Calculated properties

HSEsol+SOC gives Mo4WAl (space group C2/m) (+2% biaxial strain in the (001) plane) a computed band gap of 0.00 eV.
r2SCAN+SOC predicts that In12C2P3N (space group P1) has an average DOS within approximately ±0.4 eV of the Fermi level of 0.245 states/eV per atom.
DFT (r2SCAN) gives BaCaNH (space group P63mc) a mh* (harmonic average over directions) of 1.940 m_e.
DFT (r2SCAN) gives ScFe6Ge4 (space group R-3m) (spins parallel) an average DOS within approximately ±0.4 eV of the Fermi level of 0.490 states/eV per atom, an electron spin polarization in an energy window around EF of -21.34 % and a maximum local spin moment of 2.763 μB.